When Zr$_{4}$CuPd$_{3}$Al$_{4}$ (P2/m, monoclinic) is calculated with optB88-vdW (remark: doubtful: it includes the strain energy of another functional's geometry), the ZrCuAl–ZrPdAl mixing energy (Imma endmembers as reference) is 2.475 meV/atom.